Simulation summary

HSE06 (relaxed in HSE06) predicts that hydrogen interstitial (H_i) in a-InGaZnO₄ quenched at a rate of 3 K/ps (mean over sites) (remark: a learned potential made the glass; not checked against measurements; leaves out levels buried in the valence band, so may be too shallow; some of its traps are shallow in r2SCAN, and may ionise in a larger cell) has a filled Kohn-Sham defect level relative to the conduction band minimum (charge -1, as a hydroxyl beside two trapped electrons) of -1.02 eV.